Simulation summary

| Formula | Symmetry | System | Method | Magnetization M [Bohr magnetons per atom] |
|---|---|---|---|---|
| tetragonal CsCuF<sub>3</sub> | #127 | - | PBEsol+D3 | 0.0 |
| tetragonal Li<sub>4</sub>NpO<sub>5</sub> | #87 | - | r2SCAN | 0.1 |
| orthorhombic B<sub>3</sub>FeMn | #63 | (001) slab, thickness t = 5.9 Å | PBEsol | 0.7 |
| Fe3Co2Ni | P4mm | (110) surface, 3.5 Å film | PBEsol | 2.2 |